| crystal | space group | system | method | remark | electron affinity (EA) [eV] | experimental value |
|---|---|---|---|---|---|---|
| SnSi2CGe2 | Imm2, #44 | (100)-oriented surface, 3.8 Å thick layer | r²SCAN+rVV10 | - | 4.2 | - |
| WSSe | P-3m1 | sheet, 1 layer | DFT (LDA) | doubtful | 4.3 | - |
| Sn2Si3C4Ge | R3m, #160 | (11-20)-oriented surface, 3.4 Å thick layer | DFT (r2SCAN) | - | 3.9 | - |
| zirconium disulphide | - | 2D form | DFT-PBE | - | 5.5 | - |
| InGaAl2N4 | P3m1, #156 | (11-20)-oriented surface, 8.1 Å thick layer | AM05 | - | 4.0 | - |
| chalcopyrite-type zinc germanium diphosphide | - | (110)-oriented surface, 7.8 Å thick layer | r²SCAN+D3(BJ) | - | 4.7 | ZnGeP2 (I-42d): electron affinity = 3.58 eV |
| Zr2PtSe2S4 | - | sheet | MS2 | - | 4.9 | - |
| Sb4SSeTe4 | - | 2D form | DFT-PBEsol | doubtful | 4.8 | - |
| hexagonal Na3P | P63/mmc | (0001) surface, 8.8 Å film | DFT-PBEsol | - | 2.2 | - |
| MgCd4Se5 | R3m | (11-20) surface, 6.5 Å film | PBEsol+D3 | - | 3.9 | - |
| AgCuBr2 | P3m1 | (11-20) surface, 8.3 Å film | DFT-PBE | - | 4.0 | - |
| BAlN2 | P3m1, #156 | (11-20)-oriented surface, 5.7 Å thick layer | PBE+D4 | - | 2.7 | - |
| boron nitride | P-6m2, #187 | 2D form, 4-layer slab | HSE06@PBE | doubtful | 1.0 | BN (cubic, F-43m): electron affinity = -0.3 eV |
| Cd2SSe | P4/mmm | (110) surface, 5.5 Å film | RPBE | - | 4.2 | - |
| H4CdZnO4 | P2/m, #10 | 2D form, 2-layer slab | DFT (LDA) | - | 2.2 | - |
| LiBGeO4 | I-4, #82 | (100)-oriented surface, 9.0 Å thick layer | DFT-PBEsol | - | 3.8 | - |